## W<sub>2</sub>GeSi<sub>3</sub> [P4/mmm, #123]
r2SCAN results
calculated bandgap energy: 0.0 eV

## orthorhombic Ag<sub>3</sub>Sn, -0.75% uniaxial strain along [010]
r2SCAN results
remark: doubtful: the k-mesh, or the interpolation on it, may be too coarse
lattice parameter a: 4.830 Å
lattice parameter b: 5.960 Å
lattice parameter c: 5.221 Å
observed: Ag3Sn (Pmmn): a = 2.99, c = 4.81 Å (on the paper's own axes)

## Mo<sub>2</sub>N [R-3m, #166], at 4 GPa
HISS results
calculated bandgap energy: 0.0 eV
observed: Mo2N (phase not stated) at ambient pressure: band gap 0 eV (a metal, no gap)

## MgCd<sub>4</sub>Te<sub>5</sub> [Imm2, #44]
PBEsol results
E<sub>form</sub>: -0.5 eV/atom

## AuCa<sub>2</sub>N [#166]
HLE16 results
CBM effective mass: 0.32 m_0

## InAu<sub>2</sub>Bi [Pm, #6]
PBEsol results
cell volume per atom: 22 Å³/atom

## Ag<sub>3</sub>AsSe<sub>4</sub> [P-43m, #215]
HSE06 results
remark: doubtful
calculated E<sub>g</sub> (direct): 0.673 eV

## RbLiMgCl4 [I4mm]
r2SCAN results
CBM effective mass: 0.48 m_0

## TiIrRhPt [Pmmm], +3% uniaxial strain along [100], other dimensions held
WC+SOC results
mean density of states in a window of roughly ±0.2 eV centred on E<sub>F</sub>: 0.582 states/eV per atom
mean magnitude of the group velocity on the Fermi surface: 4.576 10⁵ m/s

## ScAuGe [F-43m, #216], -0.8% uniaxial strain along [111]
r2SCANh results
calculated E<sub>g</sub> (direct): 1.333 eV

## ZnCd2HgS4 [P-42m]
rSCAN results
remark: doubtful: it includes the strain energy of another functional's geometry
E<sub>form</sub>: -0.7 eV/atom

## CuGaO<sub>2</sub> [Pna2<sub>1</sub>, #33]
PBEsol results
E<sub>form</sub>: -1.2 eV/atom